## β-Si₃N₄(0001) bearing 6.0 NH₂ groups and 6.0 NH groups per nm², reaction Hf-N-H* + AlMe3 → Hf-N-AlMe2* + CH4 (next cycle's ligand exchange; following N-H* + HfCl4 → N-HfCl3* + HCl and then N-HfCl3* + NH3 → N-HfCl2(NH2)* + HCl and then N-HfCl2(NH2)* + NH3 → N-HfCl(NH2)2* + HCl and then N-HfCl(NH2)2* + NH3 → N-Hf(NH2)3* + HCl; the grafted Hf is bonded to one N and two NH2 of the surface), surface supercell of 1.50 nm²
ωB97M-V//r2SCAN+rVV10 results
remark: not checked against measurements
adsorption energy before reaction (negative if bound): -1.93 eV
reaction energy from separated reactants to separated products: -2.33 eV
energy of reaction from isolated reactants to isolated products, at the best site identified: -2.46 eV
energy of the adsorbed products relative to the separated reactants, before desorption: -2.49 eV
E_des of the gaseous product: 0.16 eV

## an interstitial O2 molecule in amorphous In-Ga-Zn oxide (In:Ga:Zn = 3:1:2), at a site beside a void where it rests at charge 0 as a triplet O2 molecule, with O bonded to no metal, and O bonded to no metal, Fermi level at the conduction band minimum, against O2 gas
r²SCAN results
remark: a learned potential made the glass; not checked against measurements, and a related check on crystals missed; without dispersion; one site in one model; in a larger cell the conduction band may take its electrons; includes a lasting rearrangement of the glass
charged-state formation energy (q = -2): 0.17 eV

## diamond cubic Si (Fd-3m, #227), nitrogen at an interstitial site (Nᵢ), total magnetization (μB): 0 for q = +1, 1 for q = 0
HISS results
remark: this method missed its lab check
(+/0) level relative to the valence band maximum: 0.67 eV
(+/0) level's depth below the conduction band minimum: 0.75 eV
measured: Si (Fd-3m): defect level below the conduction band 0.142 eV (for N, donor, implanted at 625 C, possibly interstitial N), defect level below the conduction band 0.142 eV (for N, donor, ion implanted at 625 C, possibly interstitial N)

## a-SiC:H with 42 at.% H (modeled as Si₄₀C₄₄H₆₀), reaction Si-H + HF → Si-F + H2 of one molecule with one Si-H bond, at one Si–H bond of length 1.5 Å chosen for an energetically low product, with nearest neighbours 1 H and 3 C for the attacked atom and 1 Si for the leaving atom
r2SCAN+rVV10 results
remark: this method missed its lab check on reaction energies; the glass is a bond-switching model
G(products) − G(reactants) at 25 °C with the by-product in the gas phase and each gas at 1 bar: -1.60 eV
G(products) − G(reactants) at 400 °C with the by-product in the gas phase and each gas at 1 bar: -1.52 eV
G(products) − G(reactants) at 900 °C with the by-product in the gas phase and each gas at 1 bar: -1.44 eV

## Al(CH₃)₂Cl on the Al-terminated (100) surface of RuAl
optB88-vdW//rev-vdW-DF2 results
remark: the same calculation in rev-vdW-DF2 missed its lab check on binding energies
harmonic-oscillator adsorption free energy at 10 Pa, 200 °C: -0.34 eV
harmonic-oscillator adsorption free energy at 10 Pa, 300 °C: -0.05 eV
harmonic-oscillator adsorption free energy at 10 Pa, 400 °C: 0.23 eV

## amorphous Al2O3 with 7.2 OH per nm², reaction [C2H3O2]* + Ru(tmm)(CO)3 → [C2H3O2]Ru(tmm)(CO)2* + CO (Ru(tmm)(CO)3 = tricarbonyl(trimethylenemethane)ruthenium) at a full inhibitor layer of acetic acid (bound by AcOH + OH* → C2H3O2* + H2O; 5.4 per nm²), less one molecule per cell,, 1.11 nm² cell, gas at 10 Pa
transition-state theory on ωB97M-V//r2SCAN+rVV10 results
remark: not checked against measurements; one patch of a glass that a learned potential made; the reference layer relaxed to a lower form; the slab has a lower form; with estimated vibrations
Arrhenius activation energy for desorption of the gaseous product at 250 °C: 0.26 eV
log10(k_des/s⁻¹) of the gaseous product at 250 °C: 12.6

## the Nb adatom on Si-terminated C40 NbSi2(10-10), top atoms shifted to the lowest form found in the cut's own cell
r²SCAN results
remark: not checked against measurements; its lowest form is Nb on Si's site plus Si adatom; uses lower magnetic states in which it wasn't relaxed
effective formation energy E_f,eff at T = 300 °C, referenced to the stoichiometric bulk: 1.51 eV

## Cl⁻ production by DEA to gas-phase BCl₂(OSiH₃) with BCl(OSiH₃) as the neutral fragment
CCSD(T)//ωB97X-D3(BJ) results
remark: not checked against measurements
thermodynamic threshold energy at 0 K: 1.58 eV

## originally pristine α-quartz SiO₂(0001) siloxane surface that has adsorbed 4.9 HCl per square nanometer, removal of one surface atom as H2O(g), cell area 1.44 nm²
HSE06//r2SCAN+rVV10 results
remark: not checked against measurements; a rebuilt layer, which a real surface needn't reach; an upper bound
E_removal (easiest site found, any ligands from the surface): 0.74 eV

## loss of one H atom from adsorbed CH₃CCH₂ to the Ni/Si-terminated NiSi(111) surface, leaving CH₃CCH* and H*
RPBE//rev-vdW-DF2 results
activation energy from the adsorbed reactant: 1.42 eV

## CpH adsorbed on bare Ru(0001), molecular adsorbate, areal density 0.99 nm⁻²
r2SCAN+rVV10 results
minimum C-Ru distance between adsorbate C and surface Ru: 2.17 Å
minimum H-Ru distance between adsorbate H and surface Ru: 1.95 Å
largest C-C bond length change upon adsorption: 0.089 Å
largest-magnitude change in C-H bond length on adsorption (signed): 0.043 Å

## (001)-oriented polar orthorhombic Hf₀.₅Zr₀.₅O₂ (space group Pca2_1) between short-circuited (110)-oriented tungsten electrodes, 8 cation layers thick, ordered alloy, bcc W strained to match the film, abrupt single-domain model, polarization referenced to cubic fluorite, top interface with all outermost cations replaced by Al and 1/2 O removed per outermost cation, polarization pointing toward that interface
r2SCAN+rVV10 results
remark: not checked against measurements
n-type Schottky barrier shift at the top interface with respect to the stoichiometric case: -0.44 eV

## Cu (Fm-3m, #225), substitutional iron dopant (FeCu)
RPBE results
solute local moment: 2.8 μ_B
change in total magnetic moment due to the defect: 2.8 μ_B

## Br⁻ production by DEA to gas-phase AsHBr with AsH as the neutral fragment
CCSD(T)//ωB97X-D3(BJ) results
remark: not checked against measurements
thermodynamic threshold energy at 0 K: -0.77 eV

## bimolecular surface reaction of WOCl₄ and SiH₃ adsorbates to WOCl₃ and SiH₃Cl adsorbates on the (110) face of tungsten
harmonic transition-state theory on rev-vdW-DF2 results
remark: this method missed its lab check on barriers
lg(k_f/s⁻¹) at 200 °C, site-normalised, unit coverages: 5.1
lg(k_f/s⁻¹) at 300 °C, site-normalised, unit coverages: 6.5
lg(k_f/s⁻¹) at 400 °C, site-normalised, unit coverages: 7.4
lg(k_rev/s⁻¹) at 300 °C, site-normalised, unit coverages: 2.6

## Pt(111) with 3.7 F/nm² on the terrace, etch step *PtF4 + *F → PtF5(g) (the Pt is an adatom, and takes F from the terrace), cell area 1.07 nm²
r2SCAN+rVV10 results
remark: not checked against measurements; its electronic state is in doubt
E(adsorbed product, lowest form found) − E(reactant state): 0.64 eV